Simulation summary

1. cobalt (space group P63/mmc, No. 194), O interstitial at a basal ⟨a⟩ edge dislocation, Burgers vector b = 1/3⟨11-20⟩, dislocation line ∥ ⟨1-100⟩, glide plane (0001), defect spacing along the line 8.7 Å: RPBE O nearest-neighbour distance at the dislocation core 1.94 Å, Löwdin charge on O at the dislocation core -0.91 e, Hirshfeld magnetic moment of O at the dislocation core 0.20 Bohr magnetons, distance of the lowest-energy site from the dislocation core centre 3.7 Å, excess Voronoi volume of the lowest-energy site, evaluated in the undecorated dislocation core 5.1 %
2. copper (space group Fm-3m, No. 225), O_i at the pure edge dislocation, b = (1/2)⟨110⟩,, b = 1/2⟨110⟩, ξ ∥ ⟨112⟩, (111) glide plane, defect repeated periodically every 8.7 Å along the line: DFT (PBEsol) O nearest-neighbour distance at the dislocation core 1.95 Å, Löwdin charge on O at the dislocation core -1.06 e, distance of the lowest-energy site from the dislocation core centre 5.6 Å, excess Voronoi volume of the lowest-energy site, evaluated in the undecorated dislocation core 4.5 %
3. aluminum nitride (space group P63mc, No. 186), O substituting for N at a mixed (a+c) threading dislocation, b = 1/3⟨11-23⟩, line direction [0001], slip plane (1-100), lowest-energy core found, one defect every 10.0 Å along the line: DFT (r2SCAN) shortest bond length of O at the dislocation core in the +1 charge state 1.76 Å, q_Löwdin(O) at the dislocation core, defect charge q = +1 -0.82 e, lowest-energy site to core center distance (q = +1) 4.4 Å, percentage excess in Voronoi volume, in the pristine core, at its preferred site in charge state +1 3.4 %
4. molybdenum (space group Im-3m, No. 229), interstitial oxygen atom at the 1/2⟨111⟩ screw dislocation, dislocation with b = 1/2⟨111⟩ lying along ⟨111⟩, defect–image distance 8.1 Å along the line: DFT (PBEsol) O nearest-neighbour distance at the dislocation core 2.1 Å, Löwdin charge on O at the dislocation core -0.58 e, distance of the lowest-energy site from the dislocation core centre 1.5 Å, excess Voronoi volume of the lowest-energy site, evaluated in the undecorated dislocation core 2.8 %
5. titanium (space group P63/mmc, No. 194), O interstitial at the (0001) I2 stacking fault: DFT (r2SCAN) distance between oxygen and its closest atom at the energetically most favorable site in the fault 2.065 Å, nearest-neighbor distance of O far from the fault 2.073 Å, relaxation volume at a bulk-like site far from the fault plane 3.3 Å^3
6. GaP (space group F-43m), interstitial O at the P core of the Lomer edge dislocation, Burgers vector 1/2⟨110⟩, line along ⟨110⟩, glide plane (001), core structure: 5/7 ring, one defect per 15.4 Å of line: DFT (r2SCAN) (remark: the crystal between the cell's cores is strongly sheared) shortest bond length of O at the dislocation core in the 0 charge state 1.59 Å, q_Löwdin(O) at the dislocation core, defect charge q = 0 -0.73 e, lowest-energy site to core center distance (q = 0) 2.5 Å, percentage excess in Voronoi volume, in the pristine core, at its preferred site in charge state 0 10.8 %
7. Ir (space group Fm-3m), interstitial O at the 1/2⟨110⟩ 60° dislocation, Burgers vector 1/2⟨110⟩, line along ⟨110⟩, glide plane (111), one defect per 8.1 Å of line: DFT (PBEsol) nearest-neighbor distance of O in the bulk 1.93 Å, q_Löwdin(O), bulk -0.57 e
8. aluminum (space group Fm-3m, No. 225), O_i at the pure edge dislocation, b = (1/2)⟨110⟩,, b = 1/2⟨110⟩, ξ ∥ ⟨112⟩, (111) glide plane, defect repeated periodically every 9.8 Å along the line: DFT (PBEsol) O nearest-neighbour distance at the dislocation core 1.92 Å, Löwdin charge on O at the dislocation core -0.73 e, distance of the lowest-energy site from the dislocation core centre 2.0 Å, excess Voronoi volume of the lowest-energy site, evaluated in the undecorated dislocation core 5.7 %